Calculated properties

[r²SCAN] TaN [P-6m2, #187], freestanding 3.05-nm-thick (10-10)-oriented thin film, asymmetric slab of 24 atomic layers, Ta-terminated top surface, T = 300 K, transport along [0001], projected onto atomic spheres: share of the ballistic conductance (layer 13 from the top, Ta) = 1.4 %, share of the ballistic conductance (layer 14 from the top, N) = 0.2 %, share of the ballistic conductance (layer 15 from the top, Ta) = 1.3 %, share of the ballistic conductance (layer 16 from the top, N) = 0.2 %, share of the ballistic conductance (layer 17 from the top, Ta) = 2.1 %, share of the ballistic conductance (layer 18 from the top, N) = 0.3 %
[r²SCAN] Ga2O3 with an amorphous structure, O atom (bonded to 3 Ga; 2.80 Å from the defect) at an O vacancy (charge +2; the missing O was bonded to 3 Ga; nearest metals Ga at 2.1 Å, Ga at 2.2 Å, Ga at 3.0 Å, Ga at 3.1 Å and Ga at 3.3 Å) (remark: such values missed their lab check; a learned potential made the glass): quadrupole coupling C_Q of ¹⁷O = 6.57 MHz, field-gradient asymmetry η = 0.51
[RPBE//r2SCAN+rVV10] amorphous Si2N2O surface with 1.7 NH2/nm², 3.4 OH/nm² and 3.4 NH/nm², etch step (*N)(*O)2SiF + HF(g) + HF(g) → (*N)(*O)SiF2 + *OH + HF(g) (HF breaking the Si-O back bond, with a second HF as the proton's relay), Si with F at 1.59 Å, O at 1.62 and 1.62 Å and N at 1.70 Å in the initial state, 1.62 Å bond ruptured, 1.18 nm² per cell (remark: r2SCAN+rVV10 missed its lab check on barriers; its edge-sharing tetrahedra may be unusually reactive; one patch of a glass that a learned potential made; one site of one small amorphous model; the surface is metastable, as it has a lower form): activation barrier (from the adsorbed state) = 1.52 eV, transition-state energy (relative to the separated reactants) = 0.66 eV, reverse barrier (from the adsorbed products) = 0.96 eV
[rev-vdW-DF2] F absorbed interstitially below the stepped Rh(211) surface, 1.4 × 10¹⁴ F atoms/cm², most stable position in the 2.15–4.3 Å depth range (remark: metastable, as a structure with a displaced host atom lies lower): vibrational frequency of F in the fixed host (lowest of three modes) = 385 cm⁻¹, vibrational frequency of F in the fixed host (middle of three modes) = 416 cm⁻¹, vibrational frequency of F in the fixed host (highest of three modes) = 496 cm⁻¹